{"formula": "Li3Mn(IO3)6", "sg": "P-1", "xc": "HSE06", "theoretical energy band gap [eV]": 2.94}
{"formula": "monoclinic TiSeI", "sg": "P2_1/m", "xc": "r²SCAN+rVV10", "interlayer sliding barrier [meV/Å²]": 6.20, "barrier height for layer gliding (at the higher-barrier gap where there are two) [meV/Å²]": 6.20}
{"formula": "monoclinic Zr6Si2O15 (021)", "sg": "Cm", "xc": "r2SCAN", "surface energy σ [J m-2]": 1.26}
{"formula": "monoclinic Cu2IrO5 (31-4)", "sg": "C2/c", "xc": "r2SCAN", "WF [eV]": 6.06}
{"formula": "tetragonal Ti6ON2 (101)", "sg": "P4_2/mnm", "xc": "r²SCAN+rVV10", "surface energy σ [J m-2]": 2.79}
{"formula": "tetragonal PdCu2Zn5", "sg": "I4/mmm", "xc": "r2SCAN", "mean formation energy of a set of vacancies [eV]": 0.45}
{"formula": "tetragonal CaRu2Al2B (001)", "sg": "P4/mmm", "xc": "PBEsol", "WF [eV]": 2.72}
{"formula": "monoclinic Hg3TeI4", "sg": "Cc", "xc": "r²SCAN+rVV10", "formation enthalpy [eV per atom]": -0.30}
{"formula": "monoclinic PdV2O6", "sg": "C2/c", "case": "neutral O vacancy (Vac_{O})", "xc": "r²SCAN+U", "net magnetic moment of the vacancy supercell relative to the pristine supercell [Bohr magnetons]": 0.00}
{"formula": "orthorhombic Y2HfO5", "sg": "Cmcm", "xc": "DD-r²SCANH with spin-orbit coupling", "lowest direct band-to-band transition energy minus band gap in DD-r2SCANH [eV]": 0.12}
{"formula": "hexagonal Mg2InF", "sg": "P6_3/mmc", "case": "no spin", "xc": "r2SCAN", "crystal density [g/cm³]": 4.19, "cohesive energy [eV per atom]": 2.77, "DOS at the Fermi level [per eV per atom]": 0.168}
{"formula": "tetragonal HgInGaS4", "sg": "I-4", "xc": "r2SCAN", "modulus of rigidity [GPa]": 18, "Young's modulus [GPa]": 46}